First-principles data

Compound, System, Theory, Remark, Result
a-HfO2 with a surface OH coverage of 6.7 per nm², "reaction Ru(tmm)(CO)3 → Ru(tmm)(CO)2* + CO (Ru(tmm)(CO)3 = tricarbonyl(trimethylenemethane)ruthenium) at a full inhibitor layer of bis(dimethylamino)dimethylsilane (bound by SiMe2(NMe2)2 + H* → SiC4H12N* + C2H7N; 1.7 per nm²), less one molecule per cell,, A = 1.19 nm² per cell", r2SCAN+rVV10, a spectator ligand has slipped on or left its metal; one patch of a glass that a learned potential made, net Bader charge of the reacting O atom at the TS -1.35 e; net Bader charge of the reacting Ru atom at the TS 0.94 e; net Bader charge of the reacting C atom at the TS 1.15 e
amorphous SiO2 surface with 4.1 OH nm⁻², "etch step (*O)2SiF2 + HF(g) + NH3(g) → (*O)SiF3 + *OH + NH3(g) (HF breaking the Si-O back bond, with NH3 as the proton's relay), initial first coordination shell of one Si: F at 1.58, 1.58 Å and O at 1.59, 1.61 Å, in-plane cell area 1.45 nm²", r2SCAN+rVV10, "one patch of a glass that a learned potential made; one site of one small amorphous model; the reference surface relaxed to a lower form; the saddle covers only a later part of the step; the surface is metastable, as it has a lower form", Bader charge of the reacting O at the TS -1.52 e; Bader charge of the reacting Si at the TS 3.38 e; Bader charge of the reacting F at the TS -0.87 e; Bader charge of the reacting N at the TS -1.11 e
a-Al2O3 with a surface OH coverage of 7.2 per nm², "reaction C4H11Si* + H* → C4H10 + H2Si* at a full inhibitor layer of butylsilane (bound by SiH3(nBu) + H* → SiC4H11* + H2; 2.7 per nm²), A = 1.11 nm² per cell", r2SCAN+rVV10, one patch of a glass that a learned potential made; the slab has a lower form, net Bader charge of the reacting O atom at the TS -1.62 e; net Bader charge of the reacting H atom at the TS 0.28 e; net Bader charge of the reacting Si atom at the TS 2.96 e; net Bader charge of the reacting C atom at the TS -0.58 e
adsorbate-free Rh(111), "reaction OH* → O* + H* (ligand's decomposition on a metal; following H2O → OH* + H), A = 0.99 nm² per surface cell", r2SCAN+rVV10, r2SCAN+rVV10's magnetism here may be an artefact, net Bader charge of the reacting O atom at the saddle point -0.85 e; net Bader charge of the reacting H atom at the saddle point 0.23 e